Formula, Symmetry, Case, Functional, Minimum optical phonon frequency ω_min at the Γ point (imaginary modes negative) [cm^-1]
ordered Cd0.5Zn0.5S, "P3m1, no. 156", in the unit cell of CdZnSe2, CHGNet 0.3.0+D3(BJ) (machine-learned potential), 46.88
TaAsCl, -, "free-standing 2D crystal, +3.2% uniaxial strain along the shortest lattice vector, other dimensions fixed", PET-MAD-S 1.6 (machine-learned potential), 134.7
TaW, Cmmm, +1.2% biaxial strain in the (001) plane, PBEsol, 143.8
In2Sc2YN5, "Imm2, no. 44", -, LDA, 101.3